* Cu2Ta4O11 (C2/c, No. 15): r²SCAN+U ρ_calc 8.16 g/cc, formation energy with respect to competing phases 21 meV/atom
* KAgV2Te2O12 (P-3, No. 147): r²SCAN+U ρ_calc 4.67 g/cc, formation energy with respect to competing phases 43 meV/atom
* RaHfO3 (Pm-3m, No. 221): r²SCAN ρ_calc 10.01 g/cc, formation energy with respect to competing phases -55 meV/atom, cohesive energy of the solid 6.84 eV atom⁻¹
* Ga2Al2SnO8 (C2/m, No. 12): r²SCAN ρ_calc 5.14 g/cc, formation energy with respect to competing phases 21 meV/atom, cohesive energy of the solid 5.47 eV atom⁻¹
* Cu3Si (Pmmn): r²SCAN ρ_calc 7.80 g/cc, formation energy with respect to competing phases 12 meV/atom, DOS at the Fermi level 0.24 per eV per atom
* Rb2KAg9Au6 (Pnma, No. 62): r²SCAN ρ_calc 9.12 g/cc, formation energy with respect to competing phases 69 meV/atom, cohesive energy of the solid 2.80 eV atom⁻¹, DOS at the Fermi level 0.25 per eV per atom
* TiTaVO6 (Pc): r²SCAN+U ρ_calc 6.45 g/cc, formation energy with respect to competing phases 26 meV/atom
* Ag3Sb3Te2 (P4/mmm, No. 123): r²SCAN ρ_calc 7.62 g/cc, formation energy with respect to competing phases 167 meV/atom, cohesive energy of the solid 2.50 eV atom⁻¹, DOS at the Fermi level 0.58 per eV per atom
* LiPt4Te4 (R-3m, No. 166): r²SCAN+D4 ρ_calc 11.05 g/cc, formation energy with respect to competing phases 22 meV/atom, DOS at the Fermi level 0.37 per eV per atom
* CaYCu2O4 (I4/mmm, No. 139): r²SCAN ρ_calc 5.68 g/cc, formation energy with respect to competing phases 141 meV/atom, cohesive energy of the solid 5.34 eV atom⁻¹, DOS at the Fermi level 0.13 per eV per atom
* RbAuAl2Te4 (C2/c, No. 15): r²SCAN ρ_calc 4.56 g/cc, formation energy with respect to competing phases 59 meV/atom, cohesive energy of the solid 3.18 eV atom⁻¹
* GaAl4N5 (Imm2): r²SCAN ρ_calc 3.88 g/cc, formation energy with respect to competing phases 21 meV/atom, cohesive energy of the solid 5.53 eV atom⁻¹